Calculations on C4H10ClNO (space group P-1) with HSE yield a calculated band gap E_g of 6.90 eV.
With r²SCAN, we obtain for intermetallic MgAg4Al2 (space group R-3m) an abs(C_Q) for Al of 4.15 MHz and a highest zero-field quadrupole resonance frequency of the Al nuclei of 1.25 MHz.
With r²SCAN, we obtain for Nb2B3 (space group Cmcm) a real part of the dielectric constant at a wavelength of 633 nm of -2.9 and an imaginary dielectric function ε_2(633 nm) of 19.
Calculations on rubidium yttrium scandium sulfide (Rb4Y3ScS8) (space group R-3m) with r2SCAN+rVV10 yield a mean atoms-in-molecules (AIM) basin volume for Rb of 26.8 Å³, a mean atoms-in-molecules (AIM) basin volume for Y of 14.5 Å³, a mean atoms-in-molecules (AIM) basin volume for Sc of 10.7 Å³ and a mean atoms-in-molecules (AIM) basin volume for S of 32.3 Å³.
Calculations on rubidium barium vanadium fluoride (RbBa2VF8) (space group P2/m) with r2SCAN+U yield a calculated band gap E_g of 1.93 eV.
With r2SCAN+rVV10, we obtain for cesium sodium niobium chloride (CsNaNbCl6) (space group P-31c) a hole eff. mass (ab plane) of 6.9 mₑ and a hole effective mass along [001] of 28 mₑ.
Calculations on TaRhPd (space group Cmcm) with r²SCAN yield an E_f of -0.54 eV/atom.
With r²SCAN, we obtain for Ga2Ir2Co2MnTi (space group P-4m2) a spectral reflectance R(λ) at 450 nm of 54 %, a spectral reflectance R(λ) at 550 nm of 52 %, a spectral reflectance R(λ) at 633 nm of 50 % and a spectral reflectance R(λ) at 650 nm of 50 %.
With r²SCAN, we obtain for manganese platinum nitride (Mn7PtN2) (space group P4/mmm) a magnetic moment per atom of 0.00 μ_B/atom.
Calculations on ruthenium iridium boride (RuIrB2) (space group P-6m2) with r²SCAN yield a mean atoms-in-molecules (AIM) basin volume for Ru of 13.3 Å³, a mean atoms-in-molecules (AIM) basin volume for Ir of 14.9 Å³ and a mean atoms-in-molecules (AIM) basin volume for B of 6.7 Å³.
Calculations on sodium scandium protactinium sulfide (NaSc2PaS6) (space group R3) with r2SCAN shifted to the HSE06 gap yield a photon energy at which the direct absorption coefficient reaches 1 μm⁻¹ of 3.06 eV, a calculated optical absorption onset relative to E_g of 0.09 eV, a photon energy at which the direct absorption coefficient reaches 10 μm⁻¹ of 3.29 eV, a direct optical absorption coefficient α at λ = 589 nm of 0.00 per μm and an ideal solar cell efficiency η (thickness L = 0.5 μm, direct absorption) of 3.8 %.
Calculations on EuMnOSe (space group Cmc21) with r²SCAN yield a compression modulus of 62 GPa.
With r²SCAN, we obtain for Y3Cr8Al28 (space group C2/m) a max. atomic-sphere spin moment m_s of 2.75 μ_B.
With r²SCAN, we obtain for Ag2Au3Zn2 (space group C2/m) a main component V_zz of the EFG tensor at Ag of 3.89 ×10²¹ V/m², a η of the EFG at Ag of 0.01, a main component V_zz of the EFG tensor at Zn of -1.15 ×10²¹ V/m², a η of the EFG at Zn of 0.74, an abs(C_Q) for Zn of 3.40 MHz and a highest zero-field quadrupole resonance frequency of the Zn nuclei of 0.940 MHz.
Calculations on intermetallic LaMg3Pd (space group P21/m) with r²SCAN yield a spectral reflectance R(λ) at 450 nm of 59 %, a spectral reflectance R(λ) at 550 nm of 64 %, a spectral reflectance R(λ) at 633 nm of 68 % and a spectral reflectance R(λ) at 650 nm of 68 %.
Calculations on CePu2O6 (space group P-3m1) with r2SCAN shifted to the HSE06 gap yield a n_⊥c (λ = 589 nm) of 2.63 and a n (E ∥ c, λ = 589 nm) of 2.61.